Computed values

AM05 run on Ta4WMoAg2 in Amm2 finished: density of states N(E) averaged over approximately EF ± 0.2 eV = 0.787 states/eV per atom
r2SCAN+SOC run on Pd2Zn3 in R-3m finished: density of states N(E) averaged over approximately EF ± 0.2 eV = 0.195 states/eV per atom
r2SCAN+rVV10+SOC run on Al2Hf3Zn in P4/mmm, No. 123 finished: density of states N(E) averaged over approximately EF ± 0.2 eV = 0.757 states/eV per atom
DFT (LDA) run on LaRu2B2 in Fddd finished: density of states N(E) averaged over approximately EF ± 0.2 eV = 0.427 states/eV per atom
r2SCAN+SOC run on AgCaGaPd in R3m, No. 160 finished: density of states N(E) averaged over approximately EF ± 0.2 eV = 0.465 states/eV per atom, ⟨vF⟩ = 7.427 10⁵ m/s
DFT-PBEsol run on Ag2CuSi in P4/mmm, No. 123 finished: density of states N(E) averaged over approximately EF ± 0.2 eV = 0.315 states/eV per atom, ⟨vF⟩ = 9.317 10⁵ m/s, orientationally averaged unscreened plasma frequency = 7.698 eV, bare in-plane plasma frequency ωp,ab = 7.943 eV, Drude plasma frequency for light polarized along c = 7.184 eV, mean ρ0 × λ over crystal directions = 8.964 10⁻¹⁶ Ω m²
DFT (r2SCAN) run on Ag3Au4 in I4/mmm, No. 139 finished: density of states N(E) averaged over approximately EF ± 0.2 eV = 0.280 states/eV per atom
DFT-PBEsol run on RuAgO4 in I-4 finished: density of states N(E) averaged over approximately EF ± 0.2 eV = 0.817 states/eV per atom, spin polarization near the Fermi level = 34.00 %, largest atomic spin magnetic moment = 0.234 Bohr magnetons